First-principles data

Compound, Space group, Theory, Estimated energy of the first 4f–5d absorption band of Eu²⁺ [eV]
double perovskite barium yttrium tantalate, "Fm-3m, cubic", "r²SCAN+U ΔSCF, scaled to measurement", 3.33